DFT results

With PET-OMat-S+D3(BJ) (machine-learned potential), we obtain for tetragonal Cd4ZnTe5 (I-4m2, tetragonal) a volume of 33.3 Å³/atom.

With DFT-HSE06, we obtain for tetragonal AgTl4AlSe8 (P-42m, tetragonal) a volume of 29.8 Å³/atom.

Calculations on monoclinic MgCu2GeTeSe3 (Cm, monoclinic) with PET-OMat-S+D3(BJ) (machine-learned potential) yield a volume of 23.6 Å³/atom.

Calculations on cubic Ca2PtPd (Fm-3m, cubic) with PET-OMat-S (machine-learned potential) yield a volume of 21.7 Å³/atom.